Simulation summary

Compound	Space group	System	Theory	Remark	Result	observed
GaSbSe	No. 8	at p = 2 GPa	rev-vdW-DF2	-	atomic volume 27.5 Å³ per atom	-
LuNbO6Sr2	No. 12	-	DFT (r2SCAN)	-	mass per unit volume 6.454 g/cm3; mean nearest-neighbour (NN) spacing 2.117 Å; a-axis length 10.01 Å; b lattice parameter 5.811 Å; unit-cell parameter c 5.843 Å; β angle of the conventional unit cell 125.3 degrees	-
graphite (C)	P63/mmc	+0.75% uniaxial strain along [1-100]	mTASK	-	computed E_gap 0.00 eV	unstrained C (graphite, P63/mmc): band gap 0.0 eV (0 K)
PdTa2	No. 140	-	rVV10	-	mean density of states in a window of roughly ±0.2 eV centred on EF 1.011 states/eV per atom	-
HfPdS6Zr	No. 1	ε_biax = +2% in the (010) plane, all other strains zero	DFT (r2SCAN)	-	average electron effective mass 0.70 m_0	-
Au2CuSn	No. 225	-	DFT (r2SCAN)	-	mean density of states in a window of roughly ±0.2 eV centred on EF 0.256 states/eV per atom; average vF 9.739 10⁵ m/s	-
Ag2MnTeO6	R3	-	PBE0-1/3	-	maximum atom-resolved spin moment 3.052 μ_B; median optical excitation energy 8.659 eV	-
PtNi4	I4/mmm	spins ferromagnetic	hybrid DFT (HSE06)	doubtful: the cell isn't fully relaxed	computed E_gap 0.00 eV	-